First-principles data

Task: estimate the GGA-PBEsol result for NaGaGeS4 (I-4, tetragonal).
Answer: electron effective mass 0.42 m_0

Q: What does PBEsol+D3(BJ) give for Hg4BrCl5I2 (Fmm2, orthorhombic) (remark: doubtful: it includes the strain energy of another functional's geometry)?
A: The E_form is -0.7 eV/atom.

Task: estimate the GGA-PBEsol result for ScNiSi (P-62m, hexagonal) (at the lattice parameters of ScNiAl).
Answer: ρ(300 K) 33 μΩ cm

Q: What does GGA-PBEsol give for Zn4TeS3 (P63mc)?
A: The harmonic mean of the directional hole effective masses is 0.354 m_0, the G_Hill is 30.26 GPa, the Young's modulus (Voigt–Reuss–Hill average) is 79.19 GPa, the c11 is 110.1 GPa, the c12 is 51.33 GPa and the c13 is 40.97 GPa.

Task: estimate the SCAN result for Cr3WSb8 (P422, tetragonal) (remark: doubtful: it includes the strain energy of another functional's geometry).
Answer: mixing energy relative to CrSb2 and WSb2 in the I4/mcm structure -21.12 meV atom⁻¹

Q: What does r2SCAN+rVV10 give for Ca2HgI4 (R-3m, rhombohedral)?
A: The computed minimum direct band gap is 3.559 eV.

Task: estimate the PET-MAD-S 1.6 (machine-learned potential) result for Ca2In4Si3Ge (Cm, monoclinic).
Answer: G_Hill 29.94 GPa, Young's modulus (Voigt–Reuss–Hill average) 75.48 GPa, ω_max(Γ) of the simulation cell 299.7 1/cm, mixing energy relative to CaIn2Ge2 and CaIn2Si2 in the P-3m1 structure -1.167 meV atom⁻¹, Voigt-Reuss-Hill Poisson ratio ν_VRH 0.261 and aggregate compressional wave velocity V_P 4.446 km s⁻¹

Task: estimate the r²SCAN result for WMoPt2Al4 (Pmmm, orthorhombic).
Answer: density 10.85 g cm⁻³, mean NN distance 2.642 angstrom, unit-cell parameter a 3.717 angstrom, b 3.747 angstrom, c lattice constant 8.549 angstrom and average distance from the W site to its 12 nearest neighbors 2.750 angstrom

Task: estimate the BEEF-vdW result for Cs2AuBr (P4/mmm) (on the lattice of Cs2AuCl) (remark: without LO-TO splitting).
Answer: top zone-centre optical mode 75 1/cm

Task: estimate the r²SCAN result for TaNbAsP (Pc, monoclinic) (ε_biax = +0.5% in the (010) plane).
Answer: strain-induced change in total energy 1.127 meV atom⁻¹ and mean in-plane normal stress in the tension-positive convention 2.115 GPa

Task: estimate the HSE06+BSE result for rhombohedral BaTiO3 (R3m, rhombohedral) (ε_biax = +2.4% in the (0001) plane).
Answer: ground-state direct-exciton binding energy 0.754 eV, energy of the first bright exciton 3.853 eV and n(589 nm) with excitonic effects 2.340
As measured, unstrained BaTiO3 (P4mm) has a refractive index of 2.365 (at 546 nm).

Q: What does GGA-PBEsol give for AlBP2 (Pmn21) (+1.5% uniaxial strain along [100])?
A: The strain-induced change in total energy is 2.098 meV atom⁻¹ and the longitudinal stress in uniaxial tension (+) or compression (−) is 2.897 GPa.

Task: estimate the HSE result for Ta3Nb3As3SbP2 (C2, monoclinic).
Answer: computed bandgap 0.0 eV

Q: What does rVV10 give for SnBi2Se2Te2 (R3m) (+0.8% biaxial strain in the (0001) plane) (remark: without LO-TO splitting)?
A: The top zone-centre optical mode is 152 1/cm.

Task: estimate the r²SCAN result for Co2AlSi2 (P-3m1, trigonal) (ε_biax = -0.75% in the (10-10) plane).
Answer: DOS near E_F (about ±0.2 eV) 0.283 states/eV per atom, strain-induced change in total energy 1.914 meV atom⁻¹ and mean in-plane normal stress in the tension-positive convention -3.438 GPa

Q: What does r²SCAN give for In3BP4 (R3m, rhombohedral)?
A: The density is 4.460 g cm⁻³, the mean NN distance is 2.340 angstrom, the unit-cell parameter a is 3.963 angstrom, the c lattice constant is 39.34 angstrom and the average distance from the In site to its 4 nearest neighbors is 2.504 angstrom.